Calculated properties

tetragonal SnSr2O4(001) (space group P42/ncm, tetragonal) by r²SCAN => ionisation energy 4.4 eV
Mg3Al2Se6 (space group R-3m), (0001) surface by r²SCAN => ionisation energy 5.2 eV
orthorhombic ZnCd2Te2Se(100) (space group Cmc21, orthorhombic) by r²SCAN+rVV10 => ionisation energy 5.7 eV
monoclinic YP5(100) (space group P21/m, monoclinic) by r²SCAN => ionisation energy 4.5 eV
monoclinic SbPO4(001) (space group P21/m, monoclinic) by r²SCAN+rVV10 => ionisation energy 6.6 eV
Sr2SnS4 (space group Ama2), (110) surface by r²SCAN+rVV10 => ionisation energy 6.5 eV
CsMgCl3 (space group P63/mmc), (10-10) surface by r²SCAN+rVV10 => ionisation energy 6.5 eV
FeLaO3 perovskite(100) (space group Pnma, orthorhombic) by r²SCAN+U => ionisation energy 5.7 eV
orthorhombic VNbO5(100) (space group Pnma, orthorhombic) by r²SCAN => ionisation energy 8.6 eV
tetragonal ordered Cd0.5Zn0.5Te(110) (space group I-42d, tetragonal) by r²SCAN+rVV10 => ionisation energy 5.5 eV
trigonal ordered CdTe0.2Se0.8(11-20) (space group P3m1, trigonal) by r²SCAN+rVV10 => ionisation energy 5.7 eV
monoclinic Ti2PbO6(10-1) (space group C2/m, monoclinic) by r²SCAN+U => ionisation energy 7.3 eV
orthorhombic HfSr2S4(001) (space group Pbca, orthorhombic) by r²SCAN+rVV10 => ionisation energy 4.9 eV
tetragonal PdSe(100) (space group P42/mbc, tetragonal) by r²SCAN => ionisation energy 5.6 eV
cubic AgPF6(111) (space group Fm-3m, cubic) by r²SCAN => ionisation energy 7.9 eV
monoclinic CaRbPS4(001) (space group P21/m, monoclinic) by r²SCAN => ionisation energy 4.1 eV
triclinic Mo4Pr2O15(101) (space group P-1, triclinic) by r²SCAN (remark: 4f levels left out) => ionisation energy 7.6 eV
rock-salt LiH(100) by r²SCAN => ionisation energy 4.3 eV
K2ZrGe2O7 (space group C2/c), (10-1) surface by r²SCAN => ionisation energy 5.6 eV
rhombohedral AlGeTe(0001) (space group R-3m, rhombohedral) by r²SCAN+rVV10 => ionisation energy 5.0 eV
spiroffite-type Co2Te3O8(111) by r²SCAN => ionisation energy 4.9 eV
monoclinic Na2CN2(010) (space group C2/m, monoclinic) by r²SCAN => ionisation energy 4.6 eV
triclinic (C4H4N2)(C2I2) (space group P-1, triclinic), (1-10) surface by r²SCAN+rVV10 => ionisation energy 5.7 eV
orthorhombic B(112) (space group Pnnm, orthorhombic) by r²SCAN => ionisation energy 5.3 eV
orthorhombic HfC2N4(010) (space group Pbcn, orthorhombic) by r²SCAN+rVV10 => ionisation energy 6.8 eV
hexagonal MgKP(0001) (space group P63/mmc, hexagonal) by r²SCAN => ionisation energy 1.8 eV
rhombohedral Ba3As2O8(0001) (space group R-3m, rhombohedral) by r²SCAN => ionisation energy 4.9 eV
tetragonal BeCdO2(110) (space group I-42d, tetragonal) by r²SCAN => ionisation energy 6.1 eV
K2NiF4-type CoK2F4(001) by r²SCAN => ionisation energy 3.3 eV
orthorhombic TaZrN3(100) (space group Pnma, orthorhombic) by r²SCAN => ionisation energy 5.7 eV
ZrSiO4 (space group I41/amd), (100) surface by r²SCAN => ionisation energy 7.7 eV
spinel In2ZnO4(100) (space group Fd-3m, cubic) by r²SCAN => ionisation energy 6.0 eV